Simulation summary

| compound | symmetry | system | method | semilocal ionisation energy [eV] | semilocal electron affinity [eV] |
|---|---|---|---|---|---|
| CsAs4O6F | C2/m | (001) face | r²SCAN+rVV10 | 5.65 | 2.15 |
| GaAlS3 | R-3m | (0001) face | r²SCAN+rVV10 | 7.46 | 5.43 |
| Cu2Al2SeS3 | C2 | (001) face, against: water | r²SCAN+rVV10 | 5.54 | 3.46 |
| Li2BaTiS4 | I-42m | (100) face | r²SCAN+rVV10 | 6.72 | 4.33 |
| SbO(AsO4) | C2/c | (110) face | r²SCAN+rVV10 | 10.64 | 7.71 |
| ZnGaAlSe4 | I-4 | (100) face | r²SCAN+rVV10 | 6.89 | 4.60 |
| GaTi4VO12 | Cmm2 | (110) face | r²SCAN+rVV10 | 7.83 | 6.36 |
| CdSb2O4 | C2/m | (100) face | r²SCAN+rVV10 | 5.08 | 2.32 |
| TiP2S6 | Fdd2 | (110) face | r²SCAN+rVV10 | 6.21 | 4.68 |
| ordered W0.5Mo0.5O3 | Pmn2_1 | (010) face | r²SCAN+rVV10 | 8.52 | 6.79 |
| InSbO4 | P-42_1m | (110) face, against: Si | r²SCAN+rVV10 | 8.06 | 6.53 |
| PbTiO4 | P-42_1m | (110) face | r2SCAN | 7.40 | 5.99 |
| ilmenite KSbO3 | - | (0001) face, atoms: as cut | r²SCAN+rVV10 | 3.74 | 0.39 |
| LiGaSnO4 | P4_122 | (110) face | r²SCAN+rVV10 | 7.02 | 3.33 |
| LuInI4 | P2/c | (100) face | r2SCAN | 5.80 | 3.00 |
| antifluorite K2PtCl6 | - | (111) face, atoms: as cut | r²SCAN+rVV10 | 6.56 | 4.58 |